O vacancy in the vicinity of the a-Al2O3/a-ZrO2 interface, at a depth of 2.0 Å in amorphous ZrO2 from interface 1, 3-fold coordinated by Zr by TASK (remark: one site in one model; the glass itself may hold the carrier; not converged with the cell's size; the same calculation in HSE06 missed its lab check) => (0/-1) charge transition level above the VBM of amorphous ZrO2 3.96 eV, (-1/-2) charge transition level above the VBM of amorphous ZrO2 4.57 eV